Pb4B5P5O24 [C2] by r2SCAN meta-GGA => average volume per atom 12.4 A^3/atom
lithium titanium phosphide Li2Ti2P3 [R-3m] by a learned potential, which relaxed it where DFT didn't => volume after relaxation with a machine-learning potential only 15.14 A^3/atom, formation energy from geometry optimization with a machine learning interatomic potential alone -0.925 eV atom⁻¹, energy above hull (E_hull) from relaxation with only a machine learning interatomic potential 87 meV/atom
Lu2Mg2Ru [I4/mmm] by r2SCAN meta-GGA => heat of formation -0.31 eV atom⁻¹
ZnGeSiO5 [C2/c] by HSE06 hybrid DFT => net magnetization 0.00 Bohr magnetons per atom